DFT results

[Pd(C6H5N3)(H2O)3]²⁺(aq) ⇌ [Pd(C6H4N3)(H2O)3]⁺(aq) + H⁺(aq) (ligand, in any protonation state: benzotriazole) was studied in DLPNO-CCSD(T)/CBS//B3LYP-D4 plus ωB97M-V/SMD solvation with no outer waters and a literature proton hydration energy (remark: the same calculation in ωB97M-V/SMD missed its lab check; the method's mean absolute error on like measurements is 4.4 log units), where its pKa (25 °C) equals -1.1. Within rev-vdW-DF2//r2SCAN+rVV10, the reaction O-H* + MoOCl4 → O-MoOCl3* + HCl (first ligand exchange) on hydroxylated monoclinic HfO2(-111) with 2.3 terminal and 2.3 bridging OH/nm² (1.31 nm² slab cell) (remark: not checked against measurements) is found to have an adsorption energy of the reactant before it reacts (negative values mean binding) of -1.34 eV, an E(separated products) − E(separated reactants) of -1.32 eV, an E_rxn at the most stable site found (separated products vs. separated reactants) of -1.37 eV, a reaction energy ΔE, separated reactants → adsorbed products (before desorption) of -1.79 eV and a product desorption energy of 0.48 eV. N_O with added H near the a-Al2O3/a-InGaZnO4 interface (2.5 Å from interface 1 on the amorphous InGaZnO4 side) was studied in TASK (remark: one site in one model; shallow levels aren't counted; the passivant doesn't stay bonded at the defect; includes a wider rearrangement of the stack), where its stable charge state at the a-InGaZnO4 VBM equals 4 e and its q at E_F = E_CBM of amorphous InGaZnO4 equals 0.00 e. gaseous Pt(MeCp)Me⁺ (doublet, cation of: methyl(methylcyclopentadienyl)platinum) was studied in ωB97X-D3(BJ), where its length of the shortest bond between central Pt and ligand C equals 2.009 Å, its longest Pt(center)–C(ligand) distance equals 2.408 Å and its C-Pt-MeCp angle equals 140 degrees. an isolated neutral P–Bi atom pair (lowest electronic state found, relative to the separated-atom limit) was studied in scalar-relativistic ωB97M-V (remark: not checked against measurements; lacks spin-orbit coupling, which matters here), where its interatomic potential at 1 Å equals 154.2 eV, its interatomic potential at 1.1 Å equals 101.3 eV, its interatomic potential at 1.2 Å equals 67.33 eV, its interatomic potential at 1.3 Å equals 44.55 eV, its interatomic potential at 1.4 Å equals 28.84 eV and its interatomic potential at 1.5 Å equals 17.87 eV. Ce-doped polar orthorhombic ZrO2 (Pca2₁) with Ce on 6.25% of cation sites ((111) film, -3% biaxial strain, Zr30Ce2O64 SQS cell, single domain, axis 1 = long axis, axis 3 ∥ P (fluorite reference)) was studied in r²SCAN (remark: not checked against measurements), where its elastic stiffness coefficient c44 (Voigt notation) equals 82 GPa, its elastic stiffness coefficient c55 (Voigt notation) equals 83 GPa and its elastic stiffness coefficient c66 (Voigt notation) equals 121 GPa. Within PBEsol + Boltzmann transport with a constant mean free path, ε-HfH2 (I4/mmm) (r2SCAN structure) (remark: the same calculation in r2SCAN missed its lab check) is found to have an apparent carrier concentration from the magnitude of the mean Hall coefficient at 295 K of 1.61 ×10²² cm⁻³ and a Hall mobility per nm of mean free path at 295 K of 2.11 cm2/V·s. An O atom (bonded to 3 Ga; 3.27 Å from the defect) at interstitial H (charge +1; as a hydroxyl; nearest metals Ga at 2.4 Å, Zn at 2.6 Å, In at 2.7 Å, Ga at 2.8 Å and In at 2.9 Å) in amorphous In-Ga-Zn oxide (In:Ga:Zn = 2:2:1) was studied in r²SCAN (remark: not checked against measurements; a learned potential made the glass; without the cell's charged background, about 0.2 eV higher per unit of positive charge; with the core hole its sign may differ), where its initial-state O 1s core-level shift (CLS) from the mean O binding energy in the defect-free film equals 0.17 eV and its initial-state contribution to the O 1s binding energy shift, referenced to the same atom with no defect present equals 0.05 eV.